Simulation summary

crystal, case, functional, remark, interlayer E_bind for AbA BaB stacking [meV Å⁻²], barrier to interlayer sliding (initial stacking AbA BaB) [meV per unit cell], sliding barrier per area (initial stacking AbA BaB) [meV Å⁻²], sliding barrier ΔE from the AbA CbC state [meV per unit cell], maximum lateral restoring force per unit area for interlayer sliding out of AbA BaB stacking [MPa]
bilayer of H-WSTe (Te-W-S from the bottom) on H-WSTe (S-W-Te from the bottom) sliding from AbA BaB to AbA CbC stacking, "bottom-up stacking notation, uppercase anions", rev-vdW-DF2, not checked against measurements; sensitive to the choice of valence shells, 25.02, 54.80, 5.650, 0.19, 980